Computed values

We ran HSE06 on a Ga dangling bond with two As and one O back-bond near the Al₂O₃/cation-terminated In₀.₅Ga₀.₅As(001) interface (0.5 Å into the In0.5Ga0.5As from interface 2, the lower cation-terminated (001) face of In0.5Ga0.5As against Al2O3, total charge 0, reaction: Ga-F + H2O → Ga-OH + HF) (remark: one path at one site in one model; an end point may not be fully relaxed; more than one step, with one saddle converged; the path dips below its end; not checked against measurements) and found that its barrier height for the reverse reaction is 0.65 eV.